Calculated properties

Within hybrid DFT (HSE06), cubic RbTaF$_3$ (rubidium tantalum fluoride) [Pm$\bar{3}$m] ((001) in-plane biaxial strain of -1.5%) is found to have a softest optical mode frequency at q = 0 (negative if unstable) of 66.09 1/cm.
Within DFT (PBEsol), orthorhombic intermetallic TaNbRu [Fmmm] is found to have a softest optical mode frequency at q = 0 (negative if unstable) of 29.36 1/cm.
hexagonal Ni$_2$Ge (nickel germanide) [P6$_3$/mmc] (+1% biaxial strain in (11$\bar{2}$0), no Poisson relaxation) was studied in DFT (PBEsol), where its softest optical mode frequency at q = 0 (negative if unstable) equals 91.22 1/cm.
Within BLYP, cubic intermetallic MgHfIrZn [F$\bar{4}$3m] is found to have a softest optical mode frequency at q = 0 (negative if unstable) of 92.74 1/cm.
Within PET-OMat-S (machine-learned potential), tetragonal intermetallic Sr$_4$PtAu [P4/mmm] is found to have a softest optical mode frequency at q = 0 (negative if unstable) of 37.97 1/cm.
Within GFN1-xTB (tight binding), trigonal ordered AlP$_{0.5}$As$_{0.5}$ [P3m1] ((0001) in-plane biaxial strain of -2.4%) is found to have a softest optical mode frequency at q = 0 (negative if unstable) of 61.99 1/cm.
Within PET-MAD-S 1.6 (machine-learned potential), orthorhombic Cs$_2$InP (cesium indium phosphide) [Amm2] is found to have a softest optical mode frequency at q = 0 (negative if unstable) of 37.77 1/cm.
LaYBi2 [R-3m] (-0.5% biaxial strain in the (10-10) plane) was studied in MACE-MPA-0 (machine-learned potential), where its softest optical mode frequency at q = 0 (negative if unstable) equals 80.35 1/cm.